First-principles data

compound	symmetry	functional	remark	result	experiment
Y₂VPt₉	No. 123	r²SCAN	-	EFG tensor eigenvalue V_zz for Y 0.56 ×10²¹ V/m²; Y quadrupolar asymmetry parameter η_Q 0.00; EFG tensor eigenvalue V_zz for V -3.25 ×10²¹ V/m²; V quadrupolar asymmetry parameter η_Q 0.00; magnitude of the V quadrupole coupling constant 4.08 MHz; highest-frequency V NQR line 0.875 MHz	-
HfVB₄	No. 191	r²SCAN	-	plasma frequency 5.82 eV; RMS Fermi velocity 6.18 ×10⁵ m/s; ρ_0λ product 9.19 ×10⁻¹⁶ Ω m²; plasma frequency along the direction where it is lowest 5.01 eV; highest plasma frequency ω_p in any direction 6.19 eV; product of resistivity and electron mean free path along the most favourable axis 8.25 ×10⁻¹⁶ Ω m²	-
Zr₂Mn₃Al	No. 194	r²SCAN	With all its spins parallel, the crystal lies 44 meV per spin above this order in r2SCAN, which is far more than in the model. So its spins don't follow the model, and none of these values can be relied on	site-averaged Mn spin moment m_s in atom-centred spheres 3.29 μ_B	-
Cu2C3N3H5I2	P-1	r2SCAN+rVV10 shifted to the HSE06 gap	-	long-wavelength refractive index 1.95; electronic part of the relative permittivity (ε_el) 3.81; refractive index at 589 nm 2.02; Δn(λ → ∞) 0.110; birefringence Δn at 589 nm 0.115; Abbe number 18	-
C9H12O8Zn	P-1	r2SCAN+rVV10	-	C45 -4.7 GPa; C46 -3.6 GPa; C56 1.5 GPa	-
Ta₃SeI₇	No. 186	r2SCAN+rVV10	-	C11 100 GPa; C12 26.0 GPa; C13 8.3 GPa; C33 37.0 GPa; C44 8.8 GPa	-
ZrTiIr₂	No. 123	r²SCAN	-	Zr 4d orbital occupancy per atom 3.1; band center ε_4d − E_F of occupied Zr states -2.52 eV; Ti 3d orbital occupancy per atom 2.8; band center ε_3d − E_F of occupied Ti states -3.16 eV; Ir 5d orbital occupancy per atom 7.9; band center ε_5d − E_F of occupied Ir states -3.38 eV	-
KNaCrO₄	No. 156	r²SCAN	-	average Bader charge of K 0.88 e; average Bader charge of Na 0.90 e; average Bader charge of Cr 2.17 e; average Bader charge of O -0.99 e	-
Fr₃AuI₆	No. 71	r2SCAN+rVV10	-	mean Bader basin volume V_Bader of Fr 45.2 Å³; mean Bader basin volume V_Bader of Au 27.9 Å³; mean Bader basin volume V_Bader of I 51.4 Å³	-
Sr₂EuV₂O₈	No. 166	r2SCAN shifted to the HSE06 gap	-	ordinary-ray index of refraction at a wavelength of 589 nm 1.90; n (E ∥ c, λ = 589 nm) 1.96	-
La₄CoPd₃	No. 25	r²SCAN	-	mean atomic volume 24.9 Å^3/atom	-
Ruddlesden-Popper Sr₃Cr₂O₇	-	r2SCAN+U	-	net magnetization 0.00 μB/atom	-
HfNi2ZnAl4	I4/mmm	r²SCAN	-	ε′(633 nm) 4.3; ε″(633 nm) 16	-
Cs₃AuHCl	No. 11	r2SCAN+rVV10	-	mean Bader basin volume V_Bader of Cs 40.1 Å³; mean Bader basin volume V_Bader of Au 49.6 Å³; mean Bader basin volume V_Bader of H 20.8 Å³; mean Bader basin volume V_Bader of Cl 39.2 Å³	-
Rh₂SbTe	No. 187	r²SCAN	-	unscreened plasma energy of the conduction electrons 5.22 eV; smallest eigenvalue of the unscreened plasma frequency tensor 5.06 eV; lowest plasmon energy ħω_pl 20.43 eV; LSPR quality factor −ε′/ε″ (λ = 633 nm) 0.41; fraction of incident sunlight absorbed by an opaque specimen 39 %; visible transmittance T_vis at a film thickness of 10 nm 35 %	-
Cr₃Pd₁₂Au	No. 123	r²SCAN	-	mean atomic volume 14.9 Å^3/atom	-
KAcSnS₄	No. 11	r2SCAN+rVV10	-	EFG tensor eigenvalue V_zz for Sn -6.64 ×10²¹ V/m²; Sn quadrupolar asymmetry parameter η_Q 0.14	-
4H-strontium manganite	-	r2SCAN+U	-	maximum integrated spin magnetization within an atomic sphere 2.51 μ_B; energy difference E_non-AM − E_AM between the most stable non-altermagnetic and altermagnetic orders -60 meV per magnetic atom	SrMnO3 (cubic, Pm-3m): ordered moment 2.6 μB (for Mn, 77 K)
SmTe₃ (samarium tritelluride)	No. 63	r2SCAN+rVV10	-	Sm 5d orbital occupancy per atom 2.1; Te 5s orbital occupancy per atom 1.8; band center ε_5s − E_F of occupied Te states -11.09 eV; Te 5p orbital occupancy per atom 4.2; band center ε_5p − E_F of occupied Te states -2.70 eV	-
La₃ONTe₂	No. 62	r2SCAN+rVV10	-	energy offset between the first and second valence bands 0.00 eV	-
Rb₃AsO₄ (rubidium orthoarsenate)	No. 62	r2SCAN shifted to the HSE06 gap	-	long-wavelength refractive index 1.60; electronic part of the relative permittivity (ε_el) 2.57; refractive index at 589 nm 1.62; Δn(λ → ∞) 0.006; birefringence Δn at 589 nm 0.007; Abbe number 54	-
RhSnS₃	No. 11	r2SCAN+rVV10	-	minimum Rh–S interatomic distance 2.38 Å; minimum Sn–S interatomic distance 2.49 Å	-
YReB₄	No. 55	r²SCAN	metallic, and in good metals electrons carry most of the heat	ratio of bulk to shear moduli (K/G) 1.17; P-wave velocity V_P 7.74 km/s; shear sound velocity 4.89 km/s; v_m 5.38 km/s; θ_D 735 K; κ_min 2.1 W/m-K	-
KFeNbSe₃	No. 11	r2SCAN shifted to the HSE06 gap	-	n_b(589 nm) 2.64; principal refractive index at 589 nm (12° from a) 2.89; refractive index (589 nm, 13° from c) 3.00	-